Computed values

formula  space group  system  functional  remark  result
Ga3 In1 S1 Se3  -  ultrathin sheet  r2SCAN  -  electron affinity χ 3.90 eV
Nb4AlC3 MAX phase  -  point defect Sn_Al, 25% Sn  r2SCAN  -  density of electronic states g(E) within roughly 0.4 eV on either side of the Fermi level 0.332 states/eV per atom
N7 Nb3 Ta2 V2  P3m1  point defect P_N (site 1 of 7), 4.76% P  r2SCAN  -  unit-cell parameter a 2.921 Å; lattice parameter c 19.86 Å; average distance from the impurity site to the 6 nearest atoms 2.346 Å; volumetric strain based on volume per atom 2.338 %
iron digermanide  I4/mcm  point defect Co_Fe, 1 in 8  r2SCAN+rVV10  -  density of electronic states g(E) within roughly 0.4 eV on either side of the Fermi level 0.429 states/eV per atom; spin polarization P close to the Fermi level -10.84 %; total magnetization of the cell 12.66 Bohr magnetons; largest single-site spin moment (m_max) 1.990 Bohr magnetons
Hf6 P2 Pt1  P-62m  -  PBEsol  -  lowest q = 0 optical phonon frequency ν_opt (minus sign if imaginary) 80.58 cm^-1
Al2 As4 Ga5 In3 P6  C2  -  M06-2X  -  calculated electronic band gap 4.11 eV
Cu1 Sr1  R-3m  (11-20) slab, 6.4 Å film  r2SCAN  -  avg. NN distance rNN 2.746 Å; slab thickness between the outermost nuclei 4.209 Å; closest atom–atom distance 2.384 Å
Pd1 Sr1 Te3 Zr1  P21/m  (010) slab, 8.2 Å film  HSE06  -  calculated minimum vertical band gap 1.234 eV
In3NP2  Cm  C substituting for N (site 2 of 2), 1 in 6  PBEsol  doubtful: it includes the strain energy of another functional's geometry  ΔE_sub 2.62 eV
HgZn3STe3  P3m1  (11-20) surface, 10.6 Å film  HSE06  doubtful: it includes the strain energy of another functional's geometry  E_surf 0.07 J/m^2
Cu4ICl3  P-43m  -  LDA  -  electron effective mass m* 0.24 m₀
Ag1 Au1 Sc1  -  (110) thin film, about 7 Å thick  HSE06  -  work function 4.10 eV